indium gallium zinc oxide (InGaZnO4) in P2/m, no. 10, substitutional tungsten on the gallium site (WGa), Ga and Zn ordered in rows, charge +1, spin 1, about Cs symmetry, nucleus: In with 6 O at 2.15 to 2.26 Å, 3.7 Å from the atom with the most spin
functional: HSE06
remark: the isotropic part lacks core polarization
¹¹⁵In HFC tensor principal value closest to zero: 35.7 MHz
¹¹⁵In A-tensor principal component (middle in magnitude): 35.7 MHz
¹¹⁵In hyperfine A-tensor eigenvalue with the largest absolute value: 39.5 MHz